## Sb-site-doped AlSb (F-43m) with 2.7×10²⁰ Te atoms per cm³ (1.56% of that sublattice), periodic array of neutral dopants, at the undoped r2SCAN+rVV10 lattice, no spin-orbit coupling
DFT (r2SCAN) results
remark: not checked against measurements
energy of the L valley above the CBM (undoped): 0.229 eV
L-valley energy shift with respect to the CB edge due to doping: -0.005 eV
Γ-valley energy relative to the conduction band minimum in the undoped host: 0.626 eV
doping shift ΔEΓ − ΔEc of the CB valley at Γ relative to the band edge: 0.012 eV